Simulation summary

Q: What does r²SCAN give for CuThAsO (space group P4/nmm, tetragonal)?
A: The volume is 16.6 Å³ per atom.

Q: What does r²SCAN give for a (201)-oriented surface of Mo<sub>7</sub>V (space group P4/mmm, tetragonal)?
A: The surface energy is 3.28 J/m².

Task: estimate the r²SCAN+rVV10 result for ScInS2 (space group R-3m).
Answer: bulk modulus 55 GPa

Task: estimate the r²SCAN result for La<sub>3</sub>CBi (space group Pnma, orthorhombic).
Answer: bulk modulus 55 GPa

Task: estimate the r²SCAN result for La<sub>2</sub>Sr<sub>29</sub>O<sub>32</sub> (space group I4/mmm, tetragonal).
Answer: magnetic moment 0.00 μB per atom

Q: What does r²SCAN+rVV10 give for PtGeSbS<sub>4</sub>Cl<sub>3</sub> (space group P-1, triclinic)?
A: The formation energy is -0.68 eV per atom.

Q: What does r²SCAN+rVV10 give for a (021)-oriented surface of TaIn<sub>6</sub>Ni<sub>12</sub>Te<sub>12</sub> (space group P2<sub>1</sub>/m, monoclinic) (spin-restricted)?
A: The work function is 4.78 eV.

Q: What does r²SCAN give for a (001)-oriented surface of ordered OsTe<sub>1.5</sub>Se<sub>0.5</sub> (space group P2<sub>1</sub>, monoclinic)?
A: The surface energy is 0.98 J/m².